Computed values

Within PBEsol, Al2PAs(100) (Pmn2_1) (5.9 Å thick film) is found to have a surface energy of 0.95 J/m². Sn-site Ga (Ga_Sn) (4-fold site) in Sn2Si4C3Ge3 (P3m1) (1 out of 6) was studied in r2SCAN, where its length of lattice vector a equals 3.620 Å, its lattice parameter c equals 18.18 Å, its average distance from the dopant site to its 4 nearest neighbors equals 2.123 Å and its relative change in volume per atom equals -1.951 %. A 2D form of HfSn2S3Se3 was studied in PBEsol (remark: doubtful), where its EA equals 5.53 eV. Ga2AlNAs2(010) (Imm2) (3.8 Å thick film) was studied in HSE06, where its valence band maximum below the vacuum level equals 4.97 eV. Within MACE-MPA-0+D3(BJ) (machine-learned potential), a neutral Sn vacancy (4-fold site) in ZrSn2GeO8 (I-4) (24-atom cell, from the pure elements) is found to have an energy of formation of 10.64 eV. Al3As2Sb(100) (Imm2) (4.1 Å thick film) was studied in MACE-MPA-0 (machine-learned potential), where its surface energy equals 0.53 J/m². Pb2SnSeTe2(10-10) (P-3m1) (11.8 Å thick film) was studied in LDA, where its computed band gap equals 0.28 eV. A 2D form of In4Ga2TeSe5 (Cm) (2 monolayers) was studied in PBE+D4, where its valence band maximum below the vacuum level equals 5.45 eV.